{"formula": "MgSnTeO6", "sg": "P-31c", "xc": "r2SCAN", "mean Bader charge on magnesium atoms [e]": 1.76, "mean Bader charge on tin atoms [e]": 2.65, "mean Bader charge on tellurium atoms [e]": 3.47, "mean Bader charge on oxygen atoms [e]": -1.31}
{"formula": "BaSr3Ge2", "sg": "Pmc2_1", "xc": "r2SCAN", "mean Bader charge on barium atoms [e]": 1.11, "mean Bader charge on strontium atoms [e]": 1.26, "mean Bader charge on germanium atoms [e]": -2.44}
{"formula": "CH2HgN5", "sg": "P2_1/c", "xc": "r2SCAN+rVV10", "mean Bader charge on mercury atoms [e]": 0.57, "mean Bader charge on carbon atoms [e]": 1.60, "mean Bader charge on nitrogen atoms [e]": -0.62, "mean Bader charge on hydrogen atoms [e]": 0.48}
{"formula": "CrPO4 (chromium phosphate)", "sg": "Pnma", "xc": "r2SCAN+U", "mean Bader charge on chromium atoms [e]": 1.98, "mean Bader charge on phosphorus atoms [e]": 3.89, "mean Bader charge on oxygen atoms [e]": -1.47}
{"formula": "Sr2MnPt4Si3", "sg": "P-4m2", "xc": "r2SCAN", "mean Bader charge on strontium atoms [e]": 1.41, "mean Bader charge on manganese atoms [e]": 0.82, "mean Bader charge on platinum atoms [e]": -1.43, "mean Bader charge on silicon atoms [e]": 0.69}
{"formula": "PrPt", "sg": "Cmcm", "xc": "r2SCAN", "mean Bader charge on praseodymium atoms [e]": 1.56, "mean Bader charge on platinum atoms [e]": -1.56}
{"formula": "Rh5PdGa6", "sg": "Immm", "xc": "r2SCAN", "mean Bader charge on rhodium atoms [e]": -0.67, "mean Bader charge on palladium atoms [e]": -0.54, "mean Bader charge on gallium atoms [e]": 0.64}
{"formula": "Ca3Ag4In7", "sg": "C2/m", "xc": "r2SCAN", "mean Bader charge on calcium atoms [e]": 1.41, "mean Bader charge on silver atoms [e]": -0.79, "mean Bader charge on indium atoms [e]": -0.15}